Computed values

Compound	Symmetry	System	Theory	IP [eV]
Sr14Sn3As12(10-11) surface	#146	Sr-terminated, with As beneath, from the bulk band edges	r2SCAN+rVV10	3.91